First-principles data

Formula & Space group & Case & Method & Wave-like tunneling fraction of the lattice thermal conductivity at 300 K from the Boltzmann transport equation in r2SCAN with the mass of one element altered [%] & Relative weight of four-phonon processes in the scattering of heat-conducting phonons at 300 K after changing the mass of one atomic species (r2SCAN Boltzmann transport) [%] & Λ$_{50}$ at 300 K (phonon BTE, r2SCAN, mass of one element changed) [nm] & κ$_L$ along a at 300 K (BTE, r2SCAN, one element's mass modified) [W/mK] & r2SCAN lattice thermal conductivity κ$_{lat}$ in the b direction at 300 K from the Boltzmann transport equation with one element's mass altered [W/mK] & Lattice thermal conductivity along the c axis at 300 K (BTE, r2SCAN, one element's mass modified) [W/mK] \\
\hline
magnesium cadmium selenide MgCd$_2$Se$_3$ & Imm2, orthorhombic & temperature: 300, mass of: Se, mass: 32.1 & Boltzmann equation in r2SCAN+rVV10, with Se's mass set to 32.1 & 1.13 & 25.6 & 143.9 & 7.64 & 5.13 & 6.35 \\
ordered Hg$_{0.2}$Cd$_{0.8}$S & R3m, rhombohedral & temperature: 300, mass of: Hg, mass: 112.4 & Boltzmann equation in r2SCAN, with Hg's mass set to 112.4 & 5.00 & 41.6 & 25.7 & 3.58 & 3.58 & 2.34 \\
ordered Cd$_{0.2}$Zn$_{0.8}$Se & I$\bar{4}$m2, tetragonal & temperature: 300, mass of: Cd, mass: 300.0 & Boltzmann equation in r2SCAN, with Cd's mass set to 300 & 1.86 & 15.6 & 51.6 & 6.59 & 6.59 & 3.22 \\
ZnRh2O4 & Fd-3m & temperature: 300, mass of: Rh, mass: 27.0 & Boltzmann equation in r2SCAN, with Rh's mass set to 27 & 1.56 & 3.7 & 243.0 & 34.29 & 34.29 & 34.29 \\
Zn$_2$PN$_3$ & Cmc2$_1$, orthorhombic & temperature: 300, mass of: Zn, mass: 24.3 & Boltzmann equation in r2SCAN, with Zn's mass set to 24.3 & 0.76 & 3.3 & 214.9 & 39.27 & 39.32 & 48.17 \\
cesium zinc tin phosphide Cs$_2$Zn$_3$SnP$_4$ & C222, orthorhombic & temperature: 300, mass of: Cs, mass: 23.0 & Boltzmann equation in r2SCAN+rVV10, with Cs's mass set to 23 & 10.00 & 8.0 & 19.1 & 0.96 & 2.58 & 2.52 \\
AgZnGaTe3 & Cm & temperature: 300, mass of: Ag, mass: 23.0 & Boltzmann equation in r2SCAN, with Ag's mass set to 23 & 1.01 & 25.1 & 108.0 & 5.37 & 6.46 & 4.98 \\
ruthenium phosphide RuP$_4$ & P2$_1$/c, monoclinic & temperature: 300, mass of: Ru, mass: 190.2 & Boltzmann equation in r2SCAN, with Ru's mass set to 190.2 & 1.35 & 1.4 & 194.6 & 21.79 & 16.90 & 21.62 \\
ZnAl$_2$GeN$_4$ & Pmn2$_1$, orthorhombic & temperature: 300, mass of: Al, mass: 69.0 & Boltzmann equation in r2SCAN, with Al's mass set to 69 & 0.22 & 3.3 & 522.0 & 91.97 & 91.71 & 99.27 \\
Cu$_2$Al$_2$TeS$_3$ & C2, monoclinic & temperature: 300, mass of: Al, mass: 69.7 & Boltzmann equation in r2SCAN, with Al's mass set to 69.7 & 1.71 & 12.7 & 167.1 & 7.64 & 6.12 & 6.90 \\
lithium tin selenide Li$_2$SnSe$_3$ & Cc, monoclinic & temperature: 300, mass of: Li, mass: 108.0 & Boltzmann equation in r2SCAN+rVV10, with Li's mass set to 108 & 7.71 & 17.2 & 52.2 & 1.30 & 1.28 & 1.67 \\
Sc6WO12 & R-3 & temperature: 300, grain: 20, mass of: Sc, mass: 114.8 & Boltzmann equation in r2SCAN, with Sc's mass set to 114.8 & 12.79 & 9.4 & 57.2 & 4.41 & 4.41 & 5.96 \\
Mg2TeSe & P-4m2 & temperature: 300, mass of: Mg, mass: 65.4 & Boltzmann equation in r2SCAN, with Mg's mass set to 65.4 & 0.52 & 14.1 & 110.8 & 11.32 & 11.32 & 9.65 \\
Zn2GeS4 & I-42m & temperature: 300, mass of: Zn, mass: 260.0 & Boltzmann equation in r2SCAN, with Zn's mass set to 260 & 0.61 & 10.8 & 299.0 & 8.06 & 8.06 & 10.88 \\
wolframite-type GaTaO$_4$ & - & temperature: 300, mass of: Ga, mass: 54.9 & Boltzmann equation in r2SCAN, with Ga's mass set to 54.9 & 4.75 & 3.5 & 39.4 & 10.02 & 6.83 & 11.59 \\
calcium gold oxide CaAu$_2$O$_4$ & I4$_1$/a, tetragonal & temperature: 300, mass of: Au, mass: 40.0 & Boltzmann equation in r2SCAN, with Au's mass set to 40 & 3.27 & 5.0 & 45.0 & 12.50 & 12.50 & 13.70 \\
BaTe$_2$O$_6$ & Cmcm, orthorhombic & temperature: 300, mass of: Ba, mass: 24.0 & Boltzmann equation in r2SCAN, with Ba's mass set to 24 & 18.09 & 17.8 & 6.0 & 3.60 & 0.86 & 2.69 \\
ordered Mg$_{0.5}$Cd$_{0.5}$Te & P$\bar{4}$m2, tetragonal & temperature: 300, mass of: Cd, mass: 65.4 & Boltzmann equation in r2SCAN+rVV10, with Cd's mass set to 65.4 & 0.58 & 31.7 & 177.8 & 7.98 & 7.98 & 7.55 \\
lanthanum yttrium sulfide LaY$_3$S$_6$ & P2$_1$/m, monoclinic & temperature: 300, mass of: La, mass: 209.0 & Boltzmann equation in r2SCAN+rVV10, with La's mass set to 209 & 5.75 & 3.6 & 41.4 & 2.46 & 4.69 & 3.22 \\
calcium niobium oxide CaNb$_2$O$_4$ & Pbcm, orthorhombic & temperature: 300, mass of: Ca, mass: 137.0 & Boltzmann equation in r2SCAN, with Ca's mass set to 137 & 1.15 & 2.9 & 36.6 & 30.16 & 7.99 & 28.79 \\
Mg$_3$TeSe$_2$ & Cmc2$_1$, orthorhombic & temperature: 300, mass of: Mg, mass: 50.0 & Boltzmann equation in r2SCAN, with Mg's mass set to 50 & 1.46 & 13.6 & 105.5 & 7.73 & 8.20 & 9.17 \\
ZnGeAsP & Cc, monoclinic & temperature: 300, mass of: P, mass: 74.9 & Boltzmann equation in r2SCAN, with P's mass set to 74.9 & 0.75 & 7.4 & 211.1 & 22.27 & 21.49 & 22.99 \\
GaGeO$_3$ & P$\bar{3}$1m, trigonal & temperature: 300, mass of: Ge, mass: 28.1 & Boltzmann equation in r2SCAN, with Ge's mass set to 28.1 & 1.73 & 3.1 & 209.9 & 30.06 & 30.06 & 22.02 \\
ordered Mg$_{0.5}$Hg$_{0.5}$Te & I$\bar{4}$2d, tetragonal & temperature: 300, mass of: Hg, mass: 111.3 & Boltzmann equation in r2SCAN+rVV10, with Hg's mass set to 111.3 & 9.56 & 36.5 & 29.3 & 0.98 & 0.98 & 0.96 \\
Cu$_2$InBS$_4$ & I$\bar{4}$, tetragonal & temperature: 300, mass of: B, mass: 114.8 & Boltzmann equation in r2SCAN, with B's mass set to 114.8 & 3.66 & 9.5 & 62.3 & 4.17 & 4.17 & 3.98 \\
PbFCl-type NdOCl & - & temperature: 300, mass of: O, mass: 22.0 & Boltzmann equation in r2SCAN, with O's mass set to 22 & 2.41 & 8.5 & 12.8 & 7.18 & 7.18 & 2.04 \\
TiGeO$_4$ & Cmmm, orthorhombic & temperature: 300, mass of: Ti, mass: 72.6 & Boltzmann equation in r2SCAN, with Ti's mass set to 72.6 & 2.40 & 6.5 & 24.0 & 13.85 & 15.37 & 27.74 \\
SrSiTeO$_6$ & P312, trigonal & temperature: 300, mass of: Sr, mass: 40.1 & Boltzmann equation in r2SCAN, with Sr's mass set to 40.1 & 1.38 & 3.0 & 43.6 & 15.65 & 15.65 & 6.03 \\
potassium neodymium oxide KNdO$_2$ & R$\bar{3}$m, rhombohedral & temperature: 300, mass of: K, mass: 85.5 & Boltzmann equation in r2SCAN, with K's mass set to 85.5 & 2.40 & 13.8 & 14.2 & 7.69 & 7.69 & 3.37 \\
chalcopyrite CuAlS$_2$ & - & temperature: 300, mass of: Al, mass: 63.5 & Boltzmann equation in r2SCAN, with Al's mass set to 63.5 & 2.00 & 14.0 & 197.7 & 9.16 & 9.16 & 9.53 \\
Ag$_2$ZnSiTe$_4$ & I$\bar{4}$2m, tetragonal & temperature: 300, mass of: Ag, mass: 63.5 & Boltzmann equation in r2SCAN+rVV10, with Ag's mass set to 63.5 & 7.79 & 23.4 & 14.7 & 1.58 & 1.58 & 1.08 \\
NaYSe2 & R-3m & temperature: 300, mass of: Na, mass: 6.9 & Boltzmann equation in r2SCAN, with Na's mass set to 6.9 & 1.80 & 10.3 & 21.4 & 5.70 & 5.70 & 1.99 \\